Formula  Space group  System  Theory  Result
cubic Rh2CuO4  -  neutral copper vacancy defect, 28-atom cell  HSE06  near-Fermi-level density of states (DOS, window half-width ≈ 0.4 eV) 0.115 states/eV per atom; spin polarization near the Fermi level -72.99 %; total magnetization of the cell 5 Bohr magnetons; largest atomic spin magnetic moment 0.745 Bohr magnetons
Hf3Zr3MnSn2  P-62m  As substituting for Sn, 16.7% As  r²SCAN  near-Fermi-level density of states (DOS, window half-width ≈ 0.4 eV) 0.935 states/eV per atom
antiperovskite NiFe3N  -  copper atom occupying a nickel lattice site, 1 in 8  GGA-PBEsol  near-Fermi-level density of states (DOS, window half-width ≈ 0.4 eV) 1.152 states/eV per atom; spin polarization near the Fermi level -36.23 %; total magnetization of the cell 51.63 Bohr magnetons; largest atomic spin magnetic moment 1.860 Bohr magnetons
In4AuPd5  P4/mmm, tetragonal  neutral palladium vacancy defect (next to 4 Au, 4 In and 6 Pd), 40-atom cell  r²SCAN  near-Fermi-level density of states (DOS, window half-width ≈ 0.4 eV) 0.314 states/eV per atom
In6CuCo2Ni6  R-3, rhombohedral  -  SOGGA11  near-Fermi-level density of states (DOS, window half-width ≈ 0.4 eV) 0.947 states/eV per atom; spin polarization near the Fermi level -39.99 %; largest atomic spin magnetic moment 1.681 Bohr magnetons
Ag5Y  F-43m, cubic  neutral yttrium vacancy defect, 24-atom cell  HSE06  near-Fermi-level density of states (DOS, window half-width ≈ 0.4 eV) 0.412 states/eV per atom
pyrochlore iridate Ir2Lu2O7  -  phosphorus atom occupying an oxygen lattice site (next to 4 Lu), 1 in 28  GGA-PBEsol  near-Fermi-level density of states (DOS, window half-width ≈ 0.4 eV) 0.436 states/eV per atom
Chevrel-phase YMo6S8  R-3  -  LDA  near-Fermi-level density of states (DOS, window half-width ≈ 0.4 eV) 0.370 states/eV per atom
GdRu4Sn6  I-42m  -  HSE06  near-Fermi-level density of states (DOS, window half-width ≈ 0.4 eV) 0.438 states/eV per atom; spin polarization near the Fermi level -2.52 %; largest atomic spin magnetic moment 7.138 Bohr magnetons
MoSnS2Se2  P1, triclinic  -  rVV10  near-Fermi-level density of states (DOS, window half-width ≈ 0.4 eV) 0.467 states/eV per atom
W2Nb2Ge3Si5  Pmm2, orthorhombic  arsenic atom occupying a germanium lattice site (site 2 of 3), 1 in 6  vdW-DF-cx  near-Fermi-level density of states (DOS, window half-width ≈ 0.4 eV) 0.277 states/eV per atom
InB2P2As  P3m1  Sb substituting for As, 1 in 4  HSE06  near-Fermi-level density of states (DOS, window half-width ≈ 0.4 eV) 0.056 states/eV per atom